BaIr5P2Re [No. 123]
functional: r2SCAN
volume: 17.3 Å³/atom

O4VYb2 [No. 14]
functional: r2SCAN+U
density: 9.30 g/cm³
energy above competing phases: 21 meV/atom
states at Fermi level: 1.06 per eV per atom

Cl2Mg [No. 205]
functional: r2SCAN+rVV10
theoretical band gap: 5.18 eV
measured: Cl2Mg (R-3m): band gap = 9.2 eV

MgN2Zn2 [No. 164]
functional: r2SCAN+rVV10
density: 5.65 g/cm³
cohesive energy: 3.32 eV/atom

NaO2Y [No. 15]
functional: HSE06
formation energy: -2.89 eV/atom

CrO4Os [No. 30]
functional: r2SCAN+U
density: 8.26 g/cm³

LiMnNiSi [No. 216]
functional: r2SCAN
net magnetic moment: 1.00 μB/atom

BiGeTe3 [No. 162]
functional: r2SCAN+D4
formation energy: -0.19 eV/atom